HSE06 gives Ru_Zr in monoclinic ZrO2 (P2_1/c, No. 14) (charge -1, spin 1/2, about C1 symmetry) a net unpaired spin on all oxygen atoms combined of 0.12 electrons, a net unpaired spin on all ruthenium atoms combined of 0.87 electrons and a net unpaired spin on all zirconium atoms combined of 0.01 electrons.